A Cd antisite on the Cu site (Cd_Cu) in stannite Cu2CdSiTe4 (in the growth regime where the defect forms most readily) was studied in r²SCAN+rVV10 with HSE06 band edges, where its formation energy (charge +1, Fermi level at VBM) equals 0.08 eV and its formation energy (charge 0, Fermi level at VBM) equals 1.36 eV.

Te on Zn's site in Cd4ZnTe5 [R3m] (in the growth that favours it most) was studied in r²SCAN+rVV10 with HSE06 band edges, where its formation energy (charge +2, Fermi level at VBM) equals 0.68 eV, its formation energy (charge +1, Fermi level at VBM) equals 0.71 eV, its formation energy (charge 0, Fermi level at VBM) equals 1.00 eV, its formation energy (charge -1, Fermi level at VBM) equals 2.25 eV and its formation energy (charge -2, Fermi level at VBM) equals 3.61 eV.

Within r²SCAN+rVV10 with HSE06 band edges, Co on V's site in alpha-V2O5 [Pmmn] (in the growth that favours it most) (remark: further charges may be stable) is found to have a formation energy (charge +4, Fermi level at VBM) of -2.52 eV, a formation energy (charge +3, Fermi level at VBM) of -1.86 eV, a formation energy (charge +2, Fermi level at VBM) of -0.53 eV, a formation energy (charge +1, Fermi level at VBM) of 1.34 eV, a formation energy (charge 0, Fermi level at VBM) of 2.79 eV and a formation energy (charge -1, Fermi level at VBM) of 4.87 eV.

Within r²SCAN with HSE06 band edges, a Sb antisite on the Ca site (Sb_Ca) in weberite Ca2Sb2O7 (Wyckoff 4a (0, 0, 0), at the chemical potential limit that most favors the defect) (remark: further charges may be stable) is found to have a formation energy (charge +3, Fermi level at VBM) of -5.38 eV, a formation energy (charge +2, Fermi level at VBM) of -3.67 eV and a formation energy (charge +1, Fermi level at VBM) of -2.01 eV.

Within r²SCAN+rVV10 with HSE06 band edges, O-site N (N_O) in C7H7LiO4 [#14] (4e site (0.24, 0.05, 0.25), in equilibrium with the decomposition products of the host) is found to have a formation energy (charge +1, Fermi level at VBM) of 1.47 eV, a formation energy (charge 0, Fermi level at VBM) of 1.79 eV and a formation energy (charge -1, Fermi level at VBM) of 3.93 eV.

Within r²SCAN with HSE06 band edges, a Lu antisite on the Ge site (Lu_Ge) in Ge2 Lu2 O7 [#2] (most favourable growth environment for this defect, position 2i, (x, y, z) = (0.23, 0.94, 0.35)) is found to have a formation energy (charge +2, Fermi level at VBM) of 1.40 eV, a formation energy (charge +1, Fermi level at VBM) of 2.23 eV, a formation energy (charge 0, Fermi level at VBM) of 3.42 eV and a formation energy (charge -1, Fermi level at VBM) of 5.17 eV.

A vacancy on the Te sublattice (V_Te) in Cd1 Te1 [#181] (in the growth regime where the defect forms most readily) was studied in r²SCAN+rVV10 with HSE06 band edges (remark: further charges may be stable), where its formation energy (charge +2, Fermi level at VBM) equals -0.05 eV and its formation energy (charge 0, Fermi level at VBM) equals 1.73 eV.

Within r²SCAN with HSE06 band edges, S-site N (N_S) in S5 Sc4 Se1 [#12] (most favourable growth environment for this defect, position 4i, (x, y, z) = (0.34, 0, 0.67)) is found to have a formation energy (charge +1, Fermi level at VBM) of 1.35 eV and a formation energy (charge -1, Fermi level at VBM) of 2.48 eV.

Cu-site Cr (Cr_Cu) in Cu2 Ge1 S4 Sr1 [#154] (in the growth regime where the defect forms most readily) was studied in r²SCAN with HSE06 band edges, where its formation energy (charge +2, Fermi level at VBM) equals 0.95 eV, its formation energy (charge +1, Fermi level at VBM) equals 0.58 eV, its formation energy (charge 0, Fermi level at VBM) equals 1.61 eV, its formation energy (charge -2, Fermi level at VBM) equals 6.59 eV and its formation energy (charge -3, Fermi level at VBM) equals 8.82 eV.

Na on Ba's site in Ba2NH [R-3m] (in the growth that favours it most) was studied in r²SCAN with HSE06 band edges (remark: further charges may be stable), where its formation energy (charge +2, Fermi level at VBM) equals -1.17 eV, its formation energy (charge +1, Fermi level at VBM) equals 0.02 eV, its formation energy (charge 0, Fermi level at VBM) equals 1.29 eV and its formation energy (charge -1, Fermi level at VBM) equals 2.04 eV.

H at an interstitial site (H_i) in double perovskite Ba2YSbO6 [#225] (in the growth regime where the defect forms most readily) was studied in r²SCAN with HSE06 band edges, where its formation energy (charge +1, Fermi level at VBM) equals -1.29 eV, its formation energy (charge 0, Fermi level at VBM) equals 3.59 eV and its formation energy (charge -1, Fermi level at VBM) equals 6.77 eV.

Within r²SCAN with HSE06 band edges, O vacancy in Ba3Y2O6 [I4/mmm] (site 8g at 0 0.5 0.08, in the growth that favours it most) (remark: further charges may be stable) is found to have a formation energy (charge +2, Fermi level at VBM) of -5.48 eV, a formation energy (charge +1, Fermi level at VBM) of -2.60 eV and a formation energy (charge 0, Fermi level at VBM) of 1.07 eV.